Formula; Space group; Functional; C_abs/V of a small sphere in water (400–700 nm) [μm²/μm³]; C_abs/V of a small sphere in water (700–1350 nm) [μm²/μm³]
tetragonal BaAu2Si; I-42d; DFT (r2SCAN); 24; 5.9
hexagonal Sr2CuAuP2; P-6m2; DFT (r2SCAN); 10; 1.4
Y2MgGeC; P4/mmm; DFT (r2SCAN); 13; 4.9
cubic Ta2Ru6C; Fm-3m; DFT (r2SCAN); 5.0; 4.7
Ta2Mn3Ge; P63/mmc; DFT (r2SCAN); 12; 3.9
orthorhombic Ta6W5Rh; Immm; DFT (r2SCAN); 13; 3.9
tetragonal platinum monosilicide; I4/mcm; DFT (r2SCAN); 6.2; 11
Sr2Au3; Immm; DFT (r2SCAN); 30; 9.3
tetragonal Ba2AuZn3Ge4; P-4m2; DFT (r2SCAN); 15; 7.9
tetragonal MnFe3; I4/mmm; DFT (r2SCAN); 13; 3.1
L10 NiCu; P4/mmm; DFT (r2SCAN); 18; 4.8
tetragonal MgHf2Pt2; P4/mbm; DFT (r2SCAN); 17; 5.8